wurtzite CdS | HSE06 hybrid DFT | unit cell dimension a 4.170 Å | unit-cell parameter c 6.774 Å | crystal density 4.705 g/cm^3 | average nearest-neighbor distance 2.547 Å | smallest first-neighbour distance of sulfur 2.547 Å | longest S bond length in the first coordination shell 2.554 Å; vs measured: a = 4.14, c = 6.71 Å (wurtzite, 300 K), density = 4.82 g/cm³ (hexagonal, 298 K)
C1 N1 Si1 W1 (space group P3m1) | MS2 | calculated electronic band gap 0.00 eV
Au1 In1 Pt2 (space group P4/mmm) | HISS | volume 16.5 Å³/atom
Au3 F2 H4 Li3 (space group Cm) | r2SCAN meta-GGA (remark: doubtful) | hole effective mass (harmonic mean over directions) 0.243 mₑ